First-principles data

GaAs, gallium-on-arsenic antisite defect paired with a silicon substitutional on arsenic (Ga_As–Si_As), charge +1, spin 1, about Cs symmetry, nucleus: As with 4 Ga at 2.43 to 2.47 Å, 4.11 Å from the atom with the most spin, mean of 2 alike
functional: HSE06
remark: the ground state is unsure
arsenic-75 quadrupolar coupling constant CQ: 21.8 MHz
η_EFG: 0.36
spin-up minus spin-down electron count in the atom's Voronoi cell: 0.051 electrons
s-projected spin magnetization within the atom's PAW sphere: 0.002 electrons
site-projected net spin of p character (PAW sphere): 0.029 electrons
atomic d spin population ρd (PAW sphere): 0.001 electrons